Calculated properties

Compound & Space group & Method & Result \\
\hline
URhGa5 & P4/mmm & r2SCAN & volume 18.1 Å³/atom \\
monoclinic C$_{14}$H$_{10}$N$_{2}$Se & No. 15 & r2SCAN+rVV10 & N-site V$_{zz}$ -9.12 ×10²¹ V/m²; asymmetry parameter η of the N EFG tensor 0.38; magnitude of C$_{Q}$(N) 4.51 MHz; highest nuclear quadrupole resonance frequency of nitrogen 3.81 MHz; Se-site V$_{zz}$ 28.0 ×10²¹ V/m²; asymmetry parameter η of the Se EFG tensor 0.89 \\